Computed values

formula	symmetry	theory	specific surface energy [J/m²]
Mg3B2 (0001)	R-3m	r2SCAN+rVV10	0.89
WOF6 (20-1)	Cm	r2SCAN+U+rVV10	0.11